DFT results

According to DFT (r2SCAN), HfZr2Ir2Cu (C2/m) has a mean bond length at the Zr site for 8-fold coordination of 2.835 Å and a mean bond length at the Hf site for 8-fold coordination of 2.824 Å.